Computed values

* YScGaN3 (yttrium scandium gallium nitride) (P3m1, #156), neutral vacancy on the N sublattice (next to 3 Sc and 3 Y), 24-atom cell, μi = μi(pure element): PET-OMAD-S (machine-learned potential) energy of formation 4.29 eV
* InGaC3N6 (R3c, #161): r2SCAN meta-GGA (remark: doubtful: it includes the strain energy of another functional's geometry) ΔEf -0.08 eV/atom
* Al4P2AsSb (Cm, #8): HSE06@PBE computed E_gap 1.42 eV
* SnGeO4 (Cmmm, #65), (100) surface, film 12.9 angstroms in thickness: GGA-PBEsol computed E_gap 0.82 eV
* LuGa3 intermetallic (Pm-3m, #221), (111) surface, film 4.8 angstroms in thickness: GGA-PBEsol (remark: doubtful) electronic density of states near the Fermi level (within about 0.2 eV) 0.621 states/eV per atom
* rock-salt LiCl (Fm-3m), (110) surface, 5.4 Å film: r2SCAN meta-GGA γ_surf 0.44 J m-2
* LaNi2SnSi (lanthanum nickel tin silicide) (I4mm, #107), (100) surface, film 8.5 angstroms in thickness: MACE-MPA-0 (machine-learned potential) γ_surf 1.11 J m-2
* Sc3Al2N5 (C2/m), (100) surface, 3.5 Å film: GGA-PBE VBM depth below vacuum 4.82 eV